A15 Ta$_3$Au, -1% biaxial strain in the (001) plane | HSE06 | density of states within about 0.2 eV of the Fermi level: 1.087 states/eV per atom | energy relative to the unstrained cell: 5.080 meV/atom | mean in-plane stress, positive in tension: -4.764 GPa
CaCuO$_2$ (space group P4/mmm, no. 123), +1% uniaxial strain along [100] | HSE06 | density of states within about 0.2 eV of the Fermi level: 0.140 states/eV per atom | energy relative to the unstrained cell: 0.648 meV/atom | uniaxial stress, positive in tension: 1.771 GPa
Ti$_2$Cr (space group Cmcm, no. 63), -1.5% biaxial strain in the (001) plane, other dimensions held | optB86b-vdW | density of states within about 0.2 eV of the Fermi level: 1.338 states/eV per atom
TiPd$_5$P (space group P4/mmm, no. 123) | TPSS | density of states within about 0.2 eV of the Fermi level: 0.590 states/eV per atom
In$_2$B$_2$P$_3$Sb (space group R3m, no. 160) | TM | density of states within about 0.2 eV of the Fermi level: 0.036 states/eV per atom
NbNi2Zn3 (space group P4/mmm) | HSE06 | density of states within about 0.2 eV of the Fermi level: 0.350 states/eV per atom
MgZrRhIn (space group F$\bar{4}$3m, no. 216) | LDA | density of states within about 0.2 eV of the Fermi level: 0.515 states/eV per atom | mean Fermi velocity: 3.668 10⁵ m/s | shear modulus (Hill average): 30.97 GPa | Young's modulus (Hill average): 85.92 GPa | elastic constant C11: 145.5 GPa | elastic constant C12: 117.7 GPa
BaPtCd$_3$ (space group I4mm, no. 107) | LDA | density of states within about 0.2 eV of the Fermi level: 0.481 states/eV per atom
V$_3$Mo$_2$ (space group R$\bar{3}$m, no. 166), -1.5% uniaxial strain along [0001] | HSE06 | density of states within about 0.2 eV of the Fermi level: 0.589 states/eV per atom | energy relative to the unstrained cell: 1.842 meV/atom | uniaxial stress, positive in tension: -2.552 GPa
NbAl (space group Cmcm, no. 63) | r2SCAN | density of states within about 0.2 eV of the Fermi level: 0.301 states/eV per atom | mean Fermi velocity: 4.950 10⁵ m/s | Drude plasma energy (mean over directions): 3.632 eV | resistivity times mean free path, ρλ (mean over directions): 21.13 10⁻¹⁶ Ω m²
Ca$_2$PtAuN (space group P4/mmm, no. 123), on the lattice of Ca2NiAuN | LDA | density of states within about 0.2 eV of the Fermi level: 0.289 states/eV per atom
Ba2PdGe (space group Amm2) | LDA+SOC | density of states within about 0.2 eV of the Fermi level: 0.559 states/eV per atom | mean Fermi velocity: 3.093 10⁵ m/s
VPd$_2$Au (space group P4/mmm, no. 123), -0.75% uniaxial strain along [100] | HISS+SOC | density of states within about 0.2 eV of the Fermi level: 0.424 states/eV per atom | mean Fermi velocity: 6.529 10⁵ m/s | energy relative to the unstrained cell: 0.308 meV/atom | uniaxial stress, positive in tension: -1.163 GPa
LaZnGa (space group P4/nmm, no. 129) | PBEsol | density of states within about 0.2 eV of the Fermi level: 0.734 states/eV per atom | shear modulus (Hill average): 30.01 GPa | Young's modulus (Hill average): 76.05 GPa | elastic constant C11: 97.50 GPa | elastic constant C12: 22.71 GPa | elastic constant C13: 39.45 GPa
BaCuGe$_2$ (space group R$\bar{3}$m, no. 166) | PBEsol (remark: doubtful: the average over energy may be far from the value at the Fermi level itself, and can even change the other way) | density of states within about 0.2 eV of the Fermi level: 0.340 states/eV per atom
ScZrCu$_4$Ga$_2$ (space group P$\bar{6}$m2, no. 187) | HSE06 | density of states within about 0.2 eV of the Fermi level: 0.296 states/eV per atom
CaAu$_5$ (space group P6/mmm, no. 191) | PBEsol | density of states within about 0.2 eV of the Fermi level: 0.312 states/eV per atom | Drude plasma energy (mean over directions): 6.092 eV | Drude plasma energy (in the basal plane): 5.109 eV | Drude plasma energy (along c): 7.690 eV | resistivity times mean free path, ρλ (mean over directions): 13.11 10⁻¹⁶ Ω m² | resistivity times mean free path, ρλ (in the basal plane): 17.28 10⁻¹⁶ Ω m²
Ti$_2$VMoC$_4$ (space group P2/m, no. 10) | AM05 | density of states within about 0.2 eV of the Fermi level: 0.401 states/eV per atom
Sc3RuRh2Ga3 (space group P-62m) | LDA (VWN) | density of states within about 0.2 eV of the Fermi level: 0.773 states/eV per atom
Ti$_4$Ta$_4$CrMo (space group P$\bar{1}$, no. 2), -3.6% biaxial strain in the (001) plane | SOGGA11 | density of states within about 0.2 eV of the Fermi level: 1.390 states/eV per atom | energy relative to the unstrained cell: 35.46 meV/atom | mean in-plane stress, positive in tension: -8.907 GPa
V5Ni (space group Cmmm), at 3 GPa | PBEsol | density of states within about 0.2 eV of the Fermi level: 1.190 states/eV per atom
Ag$_2$HgSbTe$_4$ (space group I$\bar{4}$2m, no. 121) | PBEsol | density of states within about 0.2 eV of the Fermi level: 0.436 states/eV per atom | shear modulus (Hill average): 8.30 GPa | Young's modulus (Hill average): 23.43 GPa | elastic constant C11: 54.34 GPa | elastic constant C12: 40.35 GPa | elastic constant C13: 39.81 GPa
HfW (space group P2$_1$/m, no. 11) | r2SCAN | density of states within about 0.2 eV of the Fermi level: 0.936 states/eV per atom | mean Fermi velocity: 3.818 10⁵ m/s | Drude plasma energy (mean over directions): 5.268 eV | resistivity times mean free path, ρλ (mean over directions): 8.674 10⁻¹⁶ Ω m²
CaYB$_4$ (space group P6/mmm, no. 191), on the lattice of CaScB4 | r2SCAN | density of states within about 0.2 eV of the Fermi level: 0.232 states/eV per atom | Drude plasma energy (mean over directions): 3.887 eV | Drude plasma energy (in the basal plane): 4.639 eV | Drude plasma energy (along c): 1.509 eV | resistivity times mean free path, ρλ (mean over directions): 18.35 10⁻¹⁶ Ω m² | resistivity times mean free path, ρλ (in the basal plane): 12.96 10⁻¹⁶ Ω m²